First-principles data

compound	case	functional	remark	result
Zr_Sc in Al3Sc(111) (Al/Sc-terminated, site depth 4.9 Å)	-	RPBE on rescaled rev-vdW-DF2 geometries	the same calculation in rev-vdW-DF2 missed its lab check on pure metals	substitution energy (Zr taken from solid Zr, Sc returned to solid Sc) -0.24 eV
silanol-terminated SiO2 (α-cristobalite, (101) face) with 4.9 single ≡Si–OH sites per nm²	F atom (in F4P; bonded to P; F-P 1.60 Å; one of 2 alike) of reacted PF5 (split into F4HOP (with OH from the slab, with no bond to the surface) and F (on Si)), areal coverage of 0.61 per square nanometer	r2SCAN+rVV10	other products may be lower	height above the adsorbate-free surface's top heavy atom 2.8 Å